Calculated properties

2H-WSe2, oxygen-tantalum pair (O_Se–Ta_W) | HSE06 | binding energy E_b (positive if bound) for O_Se⁰ + Ta_W⁻¹ + h⁺ → (O_Se-Ta_W)⁰: 0.40 eV | binding energy E_b (positive if bound) for O_Se⁰ + Ta_W⁻¹ → (O_Se-Ta_W)⁻¹: 0.25 eV